[DFT (r2SCAN)] Cu₂HgGeSe₃S (010) (space group Cm): adsorption energy of whole H2 in r2SCAN = -0.05 eV
[DFT (r2SCAN)] La₆WO₁₂ (0001) (space group R3̄): adsorption energy of whole H2 in r2SCAN = -0.08 eV
[DFT (r2SCAN)] MoGaAl (001) (space group Amm2): adsorption energy of whole H2 in r2SCAN = -0.72 eV
[DFT (r2SCAN)] Ti₉GeAs₈ (101̄0) (space group P6̄m2): adsorption energy of whole H2 in r2SCAN = -0.23 eV
[DFT (r2SCAN)] YPdSb (210) (space group Pnma): adsorption energy of whole H2 in r2SCAN = -0.21 eV
[DFT (r2SCAN)] Ta2O5 (space group Fm-3m), (100) surface: adsorption energy of whole H2 in r2SCAN = -0.10 eV
[DFT (r2SCAN)] bismutohauchecornite (Bi₂Ni₉S₈), (110) face: adsorption energy of whole H2 in r2SCAN = -0.06 eV
[DFT (r2SCAN)] TaMoO₄ (110) (space group P4̄2₁m): adsorption energy of whole H2 in r2SCAN = -0.45 eV
[DFT (r2SCAN)] Ca2Zr3O8 (space group P-1), (02-1) surface: adsorption energy of whole H2 in r2SCAN = -0.15 eV
[DFT (r2SCAN)] YbPtInGa (001) (space group Pnma): adsorption energy of whole H2 in r2SCAN = -0.14 eV
[DFT (r2SCAN)] Rb₃Cr₇O₁₂ (101) (space group C2/m): adsorption energy of whole H2 in r2SCAN = -0.07 eV
[DFT (r2SCAN)] Rh₇CuGe₈ (021) (space group Pm): adsorption energy of whole H2 in r2SCAN = -0.18 eV